Simulation summary

PbSnSe₂ (R-3m) by r2SCAN+rVV10, quasi-harmonic to first order → thermal pressure coefficient αK_T at room temperature calculated with r²SCAN 4.22 MPa/K, r2SCAN-calculated mean Grüneisen constant at room temperature 2.90, mean linear thermal expansion coefficient at room temperature from r2SCAN 26.2 10⁻⁶/K
AgSnSe₂ (R-3m) by r2SCAN+rVV10, quasi-harmonic to first order → thermal pressure coefficient αK_T at room temperature calculated with r²SCAN 3.92 MPa/K, r2SCAN-calculated mean Grüneisen constant at room temperature 2.19, mean linear thermal expansion coefficient at room temperature from r2SCAN 18.8 10⁻⁶/K
Bi₂Sn₄Se₇ (C2/m) by r2SCAN+rVV10, quasi-harmonic to first order → thermal pressure coefficient αK_T at room temperature calculated with r²SCAN 2.27 MPa/K, r2SCAN-calculated mean Grüneisen constant at room temperature 1.58, mean linear thermal expansion coefficient at room temperature from r2SCAN 20.1 10⁻⁶/K
Th4Bi3 (I-43d) by r2SCAN+rVV10, quasi-harmonic to first order → thermal pressure coefficient αK_T at room temperature calculated with r²SCAN 1.81 MPa/K, r2SCAN mean Grüneisen constant at room temperature including London dispersion 1.40, average linear thermal expansion coefficient at room temperature (dispersion-corrected r2SCAN) 8.1 10⁻⁶/K